Q: What does r2SCAN give for a neutral F vacancy (5-fold site) in hexagonal potassium hexafluorouranate(IV) in P6̄2m, no. 189 (27-atom cell, from the pure elements) (remark: doubtful: it includes the strain energy of another functional's geometry)?
A: The formation enthalpy is 4.64 eV.

Q: What does rVV10 give for a neutral Se vacancy (next to 4 Ni) in tetragonal PdNi₅Se₈ in I4̄m2, no. 119 (28-atom cell, from the pure elements) (remark: doubtful: it includes the strain energy of another functional's geometry)?
A: The formation enthalpy is 1.66 eV.

Q: What does LDA give for a neutral Na antisite on the Mn site in tetragonal Na₂MnSnSe₄ in P4̄, no. 81 (32-atom cell, from the pure elements) (remark: doubtful: it includes the strain energy of another functional's geometry)?
A: The formation enthalpy is -0.75 eV.

Q: What does HSE06 give for a neutral Au antisite on the Zn site in tetragonal NiAu₂Zn in P4/mmm, no. 123 (32-atom cell, from the pure elements) (remark: doubtful: it includes the strain energy of another functional's geometry)?
A: The formation enthalpy is 1.33 eV.